DFT results

Formula; Space group; System; Theory; Remark; Result
c-trizirconium tetranitride; -; interstitial Fe; r²SCAN; -; "Fe–host binding energy for a single guest atom -5.23 eV; lattice volume expansion due to a single iron interstitial 30.3 Å3; net cell magnetic moment change ΔM for one added Fe atom 2 μ_B"
wadsleyite (dimagnesium silicate); Imma, orthorhombic; interstitial Fe; r²SCAN; -; "Fe–host binding energy for a single guest atom -7.51 eV; lattice volume expansion due to a single iron interstitial 15.1 Å3; net cell magnetic moment change ΔM for one added Fe atom 2 μ_B"
Pt₂Ga₂Al; P-3m1, trigonal; interstitial Fe; r²SCAN; -; "Fe–host binding energy for a single guest atom -0.91 eV; lattice volume expansion due to a single iron interstitial 2.6 Å3; net cell magnetic moment change ΔM for one added Fe atom 2.35 μ_B"
CsC2N5; C2/c; interstitial Fe; r²SCAN; -; "Fe–host binding energy for a single guest atom -1.69 eV; lattice volume expansion due to a single iron interstitial 28.5 Å3; net cell magnetic moment change ΔM for one added Fe atom 2 μ_B"
YZr₂N₃; I4/mmm, tetragonal; interstitial Fe; r²SCAN; -; "Fe–host binding energy for a single guest atom -5.52 eV; lattice volume expansion due to a single iron interstitial 15.4 Å3; net cell magnetic moment change ΔM for one added Fe atom 0.00 μ_B"
V₄SiC₂; Cmcm, orthorhombic; interstitial Fe; r²SCAN; -; "Fe–host binding energy for a single guest atom -2.79 eV; lattice volume expansion due to a single iron interstitial 13.3 Å3; net cell magnetic moment change ΔM for one added Fe atom 0.00 μ_B"
Cu3Si; P63/mmc; interstitial Fe; r²SCAN; with the framework broken; Fe–host binding energy for a single guest atom -3.01 eV
InN (indium mononitride); -; interstitial Fe; r²SCAN; -; "Fe–host binding energy for a single guest atom -3.24 eV; lattice volume expansion due to a single iron interstitial 17.6 Å3; net cell magnetic moment change ΔM for one added Fe atom 3.03 μ_B"
Gd₂Si₂O₇ (gadolinium disilicate); P2₁/c, monoclinic; interstitial Fe; r²SCAN; -; "Fe–host binding energy for a single guest atom -4.58 eV; lattice volume expansion due to a single iron interstitial 15.6 Å3; net cell magnetic moment change ΔM for one added Fe atom 2 μ_B"
YSc3O6; Ia-3; interstitial Fe; r²SCAN; -; "Fe–host binding energy for a single guest atom -3.75 eV; lattice volume expansion due to a single iron interstitial 7.7 Å3; net cell magnetic moment change ΔM for one added Fe atom 2 μ_B"
Fe₅Ge; P-3m1, trigonal; interstitial Fe; r²SCAN; -; "Fe–host binding energy for a single guest atom -3.85 eV; lattice volume expansion due to a single iron interstitial 20.8 Å3; net cell magnetic moment change ΔM for one added Fe atom 2.93 μ_B"
Cs2K2TeO5; P42/mnm; interstitial Fe; r²SCAN; with the framework broken; Fe–host binding energy for a single guest atom -1.08 eV
ScO (scandium(II) oxide); Pmmn, orthorhombic; interstitial Fe; r²SCAN; -; "Fe–host binding energy for a single guest atom -2.77 eV; lattice volume expansion due to a single iron interstitial 12.2 Å3; net cell magnetic moment change ΔM for one added Fe atom 3.87 μ_B"